With r²SCAN, we obtain for the F_O–V_O pair in monoclinic HfO2 (at O sites with 4 Hf neighbors (average 2.20 Å) and 3 Hf neighbors (average 2.08 Å), spin moment 0 μB in the +1 charge state and 1 μB in the 0 charge state) (remark: such values missed their lab check) a lattice relaxation energy in charge state +1, starting from the relaxed structure of charge state 0 of 0.79 eV, a mean number of phonons emitted (Huang–Rhys factor) on relaxing in charge state +1 from the charge 0 geometry of 22, an effective vibrational energy ħΩ of the charge +1 state along the +1/0 configuration coordinate of 28 meV and an effective vibrational energy ħΩ of the charge 0 state along the +1/0 configuration coordinate of 26 meV.

With r²SCAN, we obtain for hydrogen-occupied oxygen vacancy (one H) in a-In-Ga-Zn-O, metal atomic ratio In:Ga:Zn = 10:1:1 (-1 charge state, H–Zn and H–In bond lengths 1.65 and 1.99 Å, shortest H···O distance 2.65 Å) (remark: a learned potential made the glass; this method's wavenumbers just missed their lab check) a highest harmonic wavenumber of H of 1470 cm⁻¹ and a Bader charge of the hydrogen atom of -0.48 e.